Si2BON3 (Pmn2_1) by r²SCAN → calculated Eg (direct) 5.02 eV
K2Tl3I7 (P2/m) by HSE06 → calculated Eg (direct) 1.55 eV
TlAl3Te5 (Cmcm) by HSE06 → calculated Eg (direct) 1.48 eV
BaV3S6Cl2 (P321) by HSE06 → calculated Eg (direct) 0.73 eV
NaTlSe2 (R-3m) by HSE06 → calculated Eg (direct) 0.97 eV
SnRu2Se2I4 (C2/m) by HSE06 → calculated Eg (direct) 0.83 eV
RbCoMn2O4 (I-4) by r²SCAN → calculated Eg (direct) 0.22 eV
Cs2MnS4 (Iba2) by r²SCAN → calculated Eg (direct) 1.73 eV
Gd7O3N5 (Cm) by GGA-PBE → calculated Eg (direct) 0.62 eV
InBr3 (P63/mmc) by HSE06+D3 → calculated Eg (direct) 3.07 eV, density 4.32 g/cm3, ΔE vs. competing phases 173 meV/atom [measured: InBr3 (monoclinic, C2/m): density = 4.74 g/cm³]
DySCl (P21/c) by r²SCAN (remark: 4f levels left out) → calculated Eg (direct) 3.28 eV
double perovskite Cs2AgGaBr6 (Fm-3m) by HSE06 → calculated Eg (direct) 1.05 eV
Al2Si3O8F2 (Cm) by r²SCAN → calculated Eg (direct) 6.63 eV
B3PO3 (Amm2) by HSE06 → calculated Eg (direct) 4.08 eV
klebelsbergite (Sb4O4(SO4)(OH)2) by HSE06 → calculated Eg (direct) 4.59 eV, calculated energy gap including spin-orbit interaction 4.56 eV
K3RuO4 (P-1) by r²SCAN → calculated Eg (direct) 1.30 eV
Cu2BeO3 (I-4m2) by HSE06 → calculated Eg (direct) 2.93 eV, density 5.43 g/cm3
MgAl2Te2Br2 (P3m1) by HSE06 → calculated Eg (direct) 3.18 eV
Ba2BiPaO6 (R-3) by HSE06 → calculated Eg (direct) 4.13 eV
(H3O)KBeF4 (P3) by HSE06 → calculated Eg (direct) 8.78 eV
Ba2RhIrN2 (P-3m1) by HSE06 → calculated Eg (direct) 0.62 eV
Cs2HfS3 (C2/m) by r²SCAN → calculated Eg (direct) 2.39 eV
Li3FeF5 (I4_1) by r2SCAN+U → calculated Eg (direct) 3.04 eV
Ba4FeO5 (Pmmm) by HSE06 → calculated Eg (direct) 1.89 eV, density 5.99 g/cm3